{"formula": "amorphous In-Ga mixed oxide with a molar In-to-Ga ratio of 2:1", "case": "O atom (bonded to 2 In and 1 Ga; 1.84 Å from the defect) at interstitial H (charge +1; as a hydroxyl; nearest metals Ga at 2.4 Å, In at 2.6 Å, Ga at 2.7 Å, In at 2.7 Å and Ga at 2.8 Å)", "xc": "r2SCAN", "remark": "not checked against measurements; a learned potential made the glass; without the cell's charged background, about 0.2 eV higher per unit of positive charge; with the core hole its sign may differ", "initial-state O 1s binding-energy shift (relative to its element's mean in the defect-free film) [eV]": 0.16, "initial-state O 1s binding-energy shift (relative to the same atom without the defect) [eV]": 0.30}
{"formula": "amorphous multicomponent oxide with In, Ga and Zn cations in a mole ratio of 1:3:6", "case": "O atom (bonded to 1 Ga and 3 Zn; 3.12 Å from the defect) at an O vacancy holding two H (charge +2; as one H on metal and a hydroxyl; the missing O was bonded to 4 Zn; nearest metals Zn at 1.8 Å, Zn at 2.1 Å, Zn at 2.7 Å, Zn at 2.9 Å and Ga at 3.5 Å)", "xc": "r2SCAN", "remark": "not checked against measurements; a learned potential made the glass; without the cell's charged background, about 0.2 eV higher per unit of positive charge; with the core hole its sign may differ", "initial-state O 1s binding-energy shift (relative to its element's mean in the defect-free film) [eV]": 0.46, "initial-state O 1s binding-energy shift (relative to the same atom without the defect) [eV]": 0.06}
{"formula": "amorphous Ga-Zn mixed oxide with a molar Ga-to-Zn ratio of 1:2", "case": "O atom (bonded to 1 Ga and 3 Zn; to 1 Ga and 2 Zn without the defect; 3.88 Å from the defect) at interstitial H (charge +1; as a hydroxyl; nearest metals Zn at 2.3 Å, Zn at 2.5 Å, Ga at 2.6 Å, Zn at 2.8 Å and Zn at 2.9 Å)", "xc": "r2SCAN", "remark": "not checked against measurements; a learned potential made the glass; without the cell's charged background, about 0.2 eV higher per unit of positive charge; with the core hole its sign may differ", "initial-state O 1s binding-energy shift (relative to its element's mean in the defect-free film) [eV]": 0.04, "initial-state O 1s binding-energy shift (relative to the same atom without the defect) [eV]": 0.60}
{"formula": "amorphous Ga-Zn oxide (Ga:Zn = 5:1)", "case": "O atom (bonded to 3 Ga and 1 Zn; 2.77 Å from the defect) at an O vacancy (charge 0; the missing O was bonded to 3 Ga; nearest metals Ga at 1.4 Å, Ga at 1.6 Å, Ga at 2.0 Å, Ga at 2.8 Å and Zn at 3.1 Å)", "xc": "r2SCAN", "remark": "not checked against measurements; a learned potential made the glass; with the core hole its sign may differ", "initial-state O 1s binding-energy shift (relative to its element's mean in the defect-free film) [eV]": 0.59, "initial-state O 1s binding-energy shift (relative to the same atom without the defect) [eV]": 0.07}
{"formula": "amorphous InGaZnO4 quenched at 3 K/ps", "case": "O atom (of a hydroxyl; neighbours Zn at 2.10 Å (which has 4 O), In at 2.17 Å (5 O), In at 2.65 Å (6 O); H at 0.974 Å; 0.97 Å from the defect) at interstitial H (charge +1; as a hydroxyl; nearest metals Ga at 2.4 Å, Zn at 2.5 Å, In at 2.6 Å, In at 3.1 Å and Zn at 3.1 Å)", "xc": "r2SCAN", "remark": "not checked against measurements; a learned potential made the glass; without the cell's charged background, about 0.2 eV higher per unit of positive charge; with the core hole its sign may differ", "initial-state O 1s binding-energy shift (relative to its element's mean in the defect-free film) [eV]": 0.90, "initial-state O 1s binding-energy shift (relative to the same atom without the defect) [eV]": 1.42}
{"formula": "amorphous Ga-Zn oxide (Ga:Zn = 1:1)", "case": "O atom (bonded to 2 Ga and 1 Zn; 3.75 Å from the defect) at interstitial H (charge -1; as H on metal; nearest metals Zn at 1.6 Å, Zn at 1.8 Å, Ga at 2.8 Å, Zn at 2.9 Å and Zn at 2.9 Å)", "xc": "r2SCAN", "remark": "not checked against measurements; a learned potential made the glass; usually not the lowest form at this charge; without the cell's charged background, about 0.2 eV higher per unit of positive charge; with the core hole its sign may differ", "initial-state O 1s binding-energy shift (relative to its element's mean in the defect-free film) [eV]": -0.28, "initial-state O 1s binding-energy shift (relative to the same atom without the defect) [eV]": -0.15}
{"formula": "amorphous multicomponent oxide with In, Ga and Zn cations in a mole ratio of 2:1:2", "case": "O atom (bonded to 2 In, 1 Ga and 1 Zn; 3.13 Å from the defect) at an O vacancy with one H 2.1 Å away (charge -1; as H on metal; the missing O was bonded to 3 In and 1 Zn; the metals nearest to the vacant site are Zn at 1.7 Å, In at 1.7 Å, In at 2.1 Å, In at 2.6 Å and Zn at 3.6 Å)", "xc": "r2SCAN", "remark": "not checked against measurements; a learned potential made the glass; it may ionize in a larger cell; metals trap two of the electrons, and in HSE06 such forms are almost never as stable as charge +1; without the cell's charged background, about 0.2 eV higher per unit of positive charge; with the core hole its sign may differ", "initial-state O 1s binding-energy shift (relative to its element's mean in the defect-free film) [eV]": -0.50, "initial-state O 1s binding-energy shift (relative to the same atom without the defect) [eV]": -0.14}
{"formula": "amorphous multicomponent oxide with In, Ga and Zn cations in a mole ratio of 3:1:1", "case": "O atom (bonded to 2 In, 1 Ga and 1 Zn; 3.30 Å from the defect) at an O vacancy holding two H (charge +2; as one H on metal and a hydroxyl; the missing O was bonded to 1 In and 2 Ga; nearest metals Ga at 1.9 Å, Ga at 2.2 Å, In at 2.8 Å, In at 3.4 Å and In at 3.5 Å)", "xc": "r2SCAN", "remark": "not checked against measurements; a learned potential made the glass; without the cell's charged background, about 0.2 eV higher per unit of positive charge; with the core hole its sign may differ", "initial-state O 1s binding-energy shift (relative to its element's mean in the defect-free film) [eV]": 0.26, "initial-state O 1s binding-energy shift (relative to the same atom without the defect) [eV]": 0.21}